gaseous Sn(OH)2 was studied in PBE0-D3(BJ), where its total dipole moment equals 2.50 D, its HOMO eigenvalue equals -7.54 eV, its computed H-L gap equals 5.51 eV, its zero-point vibrational energy equals 68.7 kJ mol⁻¹, its standard-state entropy at 298 K equals 297 J/(mol K) and its harmonic wavenumber of the strongest infrared band equals 582 cm-1. Within r²SCAN, O_i in a-In-Ga-Zn-O (In:Ga:Zn = 5:1:6) (charge -2, as an oxide ion, with O bonded to Ga at 1.92 Å, Zn at 1.98 Å, In at 2.16 Å) (remark: a learned potential made the glass) is found to have a harmonic wavenumber of the highest localised defect vibration (host immobilised) of 540 cm-1 and a net Bader charge of that oxygen atom of -1.30 e. Within r²SCAN-D4//ωB97X-D3(BJ), the reaction PtOBr(g) → PtO(g) + Br(g) (remark: not checked against measurements; a ground state's spin is unsure) is found to have a bond dissociation energy (BDE) at 0 K of 3.04 eV. Within LDA on r²SCAN+rVV10 geometries, the 180° domain wall on the (21-30) plane in wurtzite Al0.870Sc0.130N (kinked IDB*, kink spacing 2½ cells, migrating by kink motion, single random configuration of 216 sites) (remark: not checked against measurements) is found to have an E_DW of 248 mJ/m². Within ωB97M-V//r²SCAN+rVV10 with a CCSD(T) cluster correction, the reaction N-H* + BCl3 → N-BCl2* + HCl on amorphous Si3N4 with 4.3 NH2 and 4.3 NH per nm² (1.16 nm² cell) (remark: not checked against measurements; its edge-sharing tetrahedra may be unusually reactive; one patch of a glass that a learned potential made; the slab has a lower form) is found to have a ΔE_r for non-interacting reactants going to non-interacting products of -0.67 eV. A Ga atom (bonded to C) of gaseous methylgallium (GaMe) (isolated-molecule calculation) was studied in r²SCAN on r²SCAN+rVV10 geometries, where its ground-state q_Bader(Ga) equals 0.50 e and its Bader charge on core-ionised Ga, counting the hole's positive charge equals 1.22 e. the gas-phase dissociative ionization e⁻ + SiMe(vinyl) → Si(vinyl) + CH3⁺ + 2 e⁻ was studied in ωB97M-V//ωB97X-D3(BJ) (remark: not checked against measurements), where its reaction threshold energy from thermochemistry at 0 K equals 12.95 eV. Cu diffusion by exchange with a vacancy in Ta2C in P-3m1, No. 164 (Ta sublattice, paired with V_Ta, rich limits at the elemental references or the onset of spontaneous vacancy formation, other compounds not considered) was studied in PBEsol on r²SCAN geometries (remark: the same calculation in r2SCAN missed its lab check; diffusion in real samples may be far faster), where its Q with thermal equilibrium vacancies (Ta-rich limit) equals 7.86 eV and its Q with thermal equilibrium vacancies (C-rich limit) equals 6.86 eV. Within RPBE, CH2 on clean Mo(110) (molecular adsorbate, areal density 0.89 nm⁻²) is found to have a minimum C-Mo distance between adsorbate C and surface Mo of 2.21 Å. An In atom (neighbours O at 2.05, 2.07, 2.16, 2.17 and 2.22 Å; nearest metal Zn at 2.91 Å; 4.12 Å from the defect) at interstitial H (charge 0; as H on metal; nearest metals Zn at 1.7 Å, In at 2.1 Å, In at 3.0 Å, In at 3.1 Å and In at 3.2 Å) in amorphous ternary oxide containing indium and zinc in a mole ratio of 5 to 1 was studied in r²SCAN (remark: a learned potential made the glass; the structure isn't a minimum in HSE06; this form is never the stable one in HSE06), where its site-projected s spin magnetisation (PAW sphere) equals -0.001 electrons, its p spin population ρ_p inside the atom's PAW sphere equals 0.000 electrons and its d spin density integrated over the atom's PAW sphere equals 0.000 electrons. Within LDA, polar orthorhombic (Pca21) Hf0.5Zr0.5O2 with Y on 6.25% of the cation sites and compensating vacancies on 1.56% of the O sites ((001) film at -2% biaxial strain, one quasi-random Hf15Zr15Y2O63 cell, uniform polarization reversal with oxygen crossing the cation planes, through Pbcm) (remark: not checked against measurements) is found to have a total energy change on polarization reversal with the dopant configuration frozen of 2.4 meV per formula unit and a ½ΔP on switching, c-axis component of 67.0 μC/cm². copper cluster containing 4 atoms, supported on aluminum(111) (no reaction with the surface) was studied in r²SCAN+rVV10 (remark: this method missed its lab check), where its energy of the heaped or upright form less the flat-lying form equals 0.85 eV.